[PBEsol] MnFe2Ni (I4/mmm) (remark: doubtful): E_form = -0.03 eV per atom